DFT results

Crystal & Symmetry & System & Functional & Remark & Result \\
\hline
Ca2Ir4AlSi3 & P-4m2, tetragonal & - & r2SCAN meta-GGA & - & per-atom electron population of the occupied Ir(5d) states 8.3; barycentre of the filled part of the Ir 5d band referenced to the Fermi energy -3.35 eV; per-atom electron population of the occupied Al(3p) states 2.1; barycentre of the filled part of the Al 3p band referenced to the Fermi energy -4.26 eV; per-atom electron population of the occupied Si(3p) states 2.9; barycentre of the filled part of the Si 3p band referenced to the Fermi energy -4.36 eV \\
Sc8C2O & C2/m, monoclinic & - & r2SCAN meta-GGA & - & volume 18.2 A^3/atom \\
Si(NH2)2F2 & C2/m & - & r2SCAN+rVV10 & - & me* (9° from [101]) 0.47 m_e; effective electron mass in the b direction 0.50 m_e; effective mass mn* for electrons 21° away from the c axis 0.54 m_e \\
Ba8PdPt2In & P2/m & - & r2SCAN meta-GGA & - & average QTAIM charge of Ba 0.95 e; average QTAIM charge of Pd -1.76 e; average QTAIM charge of Pt -1.91 e; average QTAIM charge of In -2.05 e \\
PtSnBi3 & C2/m, monoclinic & - & r2SCAN+rVV10 & - & ε″ (interband, 0.5 eV) 70; ε″ (interband, 0.75 eV) 58; ε″ (interband, 1 eV) 42; ε″ (interband, 1.25 eV) 41; ε″ (interband, 1.5 eV) 45; ε″ (interband, 2 eV) 34 \\
YSc2Rh & Cmcm, orthorhombic & - & r2SCAN meta-GGA & - & μ_Y 0.10 μ_B; μ_Sc 0.14 μ_B; μ_Rh 0.03 μ_B \\
Y7Rh6Sn23 & P-3m1 & - & r2SCAN meta-GGA & - & per-atom electron population of the occupied Y(4d) states 2.2; barycentre of the filled part of the Y 4d band referenced to the Fermi energy -2.65 eV; per-atom electron population of the occupied Rh(4d) states 8.4; barycentre of the filled part of the Rh 4d band referenced to the Fermi energy -3.04 eV; per-atom electron population of the occupied Sn(5s) states 1.4; barycentre of the filled part of the Sn 5s band referenced to the Fermi energy -7.50 eV \\
Y4NiBi & P2_1/m, monoclinic & - & r2SCAN meta-GGA & - & Drude plasma frequency 1.80 eV; √⟨v_F²⟩ 2.47 ×10⁵ m/s; product of electrical resistivity ρ and carrier mean free path λ 40.6 ×10⁻¹⁶ Ω m²; smallest principal plasma frequency 1.60 eV; largest intraband plasma frequency 2.01 eV; ρλ along the most favorable axis 34.2 ×10⁻¹⁶ Ω m² \\
Mg2Pd3Zn6 & P-1, triclinic & - & r2SCAN meta-GGA & - & bare conduction-electron plasma energy Ep 6.26 eV; minimum principal-axis bare plasma energy ħω_p,min 5.24 eV; lowest-energy plasmon 12.54 eV; plasmonic figure of merit −ε′/ε″ at 633 nm 0.74; total solar absorptance of an opaque surface 29 %; daylight transmittance of a 10 nm film 29 % \\
Sc3Cu9Ga2 & Immm & - & r2SCAN meta-GGA & - & electronic density of states at the Fermi level N(EF) 0.47 per eV per atom \\
Pd2Ag2Bi & C2/m, monoclinic & - & r2SCAN meta-GGA & - & density of states at the Fermi level with spin-orbit coupling 0.37 per eV per atom \\
SrP5 & P2_1/m, monoclinic & - & r2SCAN meta-GGA & metallic, and in good metals electrons carry most of the heat & ratio of bulk to shear moduli (K/G) 1.66; longitudinal wave velocity 4.81 km/s; shear sound velocity 2.78 km/s; mean acoustic wave velocity 3.09 km/s; TD 325 K; lower limit of lattice thermal conductivity 0.72 W/(m·K) \\
AlTaVO6 & P42nm & - & r2SCAN+U & - & EFG Vzz (Al) 0.46 ×10²¹ V/m²; ηQ(Al) 0.29; Al quadrupolar coupling magnitude 1.62 MHz; highest ν_NQR(Al) 0.479 MHz; EFG Vzz (Ta) 15.5 ×10²¹ V/m²; ηQ(Ta) 0.14 \\
Mn2Au3 & I4/mmm, tetragonal & - & r2SCAN meta-GGA & - & magnetization M 0.00 μB per atom \\
HoWO4Br & P-1, triclinic & - & r2SCAN meta-GGA & - & modulus of rigidity 26.3 GPa; elastic modulus 68.6 GPa; Poisson's ratio σ 0.30; calculated density 6.61 g cm⁻³; B 57.4 GPa; universal elastic anisotropy (AU) 1.4 \\
La2ZnAl3 & P6_3/mmc, hexagonal & - & r2SCAN meta-GGA & - & ε″ (interband, 3 eV) 15; ε″ (interband, 5 eV) 8.6 \\
Sr2BiTe & Cmcm, orthorhombic & - & r2SCAN+rVV10 & - & E_f -1.43 eV/atom \\
Fe2Al & I4/mmm, tetragonal & - & r2SCAN meta-GGA & - & per-atom electron population of the occupied Fe(3d) states 6.8; barycentre of the filled part of the Fe 3d band referenced to the Fermi energy -2.60 eV; per-atom electron population of the occupied Al(3p) states 2.6; barycentre of the filled part of the Al 3p band referenced to the Fermi energy -3.89 eV \\
Zr2TiIn & C2/m, monoclinic & - & r2SCAN meta-GGA & - & electronic density of states at the Fermi level N(EF) 0.81 per eV per atom \\
CaYIr & C2/m, monoclinic & - & r2SCAN meta-GGA & - & real part of the dielectric function at 633 nm 0.36; absorptive part ε2 of the complex permittivity for 633 nm light 16 \\
CaRh4Sn6 & I-42m, tetragonal & - & r2SCAN meta-GGA & - & ρλ figure of merit along the worst transport axis 56.3 ×10⁻¹⁶ Ω m² \\
UV2Se6 & C2/m, monoclinic & - & r2SCAN+rVV10 & - & EFG Vzz (V) 0.42 ×10²¹ V/m²; ηQ(V) 0.61; V quadrupolar coupling magnitude 0.522 MHz; highest ν_NQR(V) 0.108 MHz \\
Cs2CrTe3O12 & R-3m, rhombohedral & - & r2SCAN meta-GGA & - & energy separation to the next valence band of the same spin 0.17 eV \\
Ta6CrRu5 & Cmmm, orthorhombic & 99Ru Mössbauer effect & r2SCAN meta-GGA & - & mean isomer shift δ with respect to metallic ruthenium 0.00 mm/s \\